{"compound": "rutile tin(IV) oxide", "space_group": "P4_2/mnm, No. 136", "system": "tungsten replacing tin (W_Sn), charge +1, spin 1/2, about D2h symmetry, nucleus: Sn with 6 O at 2.06 to 2.11 Å, 3.73 Å from the atom with the most spin, mean of 4 alike", "method": "PBEsol on HSE06 geometries", "remark": "sensitive to the k-mesh; the isotropic part lacks core polarization", "a_iso(¹¹⁹Sn) [MHz]": -240, "A_dip(¹¹⁹Sn) (A∥ = A_iso + 2A_dip) [MHz]": -5.36}